Task: estimate the r2SCAN result for a regular Al-O bond near the interface of Al2O3 on 4H-SiC(0001) (1.3 Å into the amorphous Al2O3 from interface 1, the Si face, (0001), of 4H-SiC against Al2O3, total charge 0, reaction: among the atoms of Al-O + HF, a step that breaks O-H and forms O-H) (remark: one path at one site in one model; not checked against measurements).
Answer: energy of the initial state relative to the neutral site alone and HF in the gas -0.92 eV and energy of the final state relative to the neutral site alone and HF in the gas -0.53 eV

Task: estimate the HISS result for V_O near the GeO2/Ge(001) interface (1.9 Å into the amorphous GeO2 from interface 1, total charge 0, reaction: Ge-Ge + HF → Ge-F + H-Ge) (remark: one path at one site in one model; not checked against measurements).
Answer: energy of the initial state relative to the neutral site alone and HF in the gas -0.17 eV and energy of the transition state relative to the neutral site alone and HF in the gas 1.87 eV

Q: What does r2SCAN give for a regular Si-O bond near the interface of SiO2-covered Si0.5Ge0.5(001) strained to the Si lattice constant (0.8 Å into the amorphous SiO2 from interface 1, total charge 0, reaction: Si-O + HF → Si-F + H-O) (remark: one path at one site in one model; an end point may not be fully relaxed; not checked against measurements)?
A: The energy of the initial state relative to the neutral site alone and HF in the gas is -0.19 eV, the energy of the transition state relative to the neutral site alone and HF in the gas is 1.50 eV and the energy of the final state relative to the neutral site alone and HF in the gas is 1.11 eV.